Computed values

Formula, System, Theory, Remark, Depth of the projectile at t = 1.3 fs [Å], Depth of the projectile at t = 24 fs [Å], Depth of the projectile at t = 44.4 fs [Å], Depth of the projectile at t = 64.9 fs [Å], Depth of the projectile at t = 85.6 fs [Å], Depth of the projectile at t = 107.9 fs [Å]
pristine platinum (111) surface, "one impact of a neutral 6.8 eV Xe atom, incident at 45° from the normal, on a line that passes 1.37 Å from Pt at the top and 0.74 Å from Pt at the top, slab at 0 K, depths below the host's highest atom, negative above it", r²SCAN molecular dynamics, "one trajectory, not a mean", -4.38, -3.87, -3.40, -2.94, -2.49, -2.09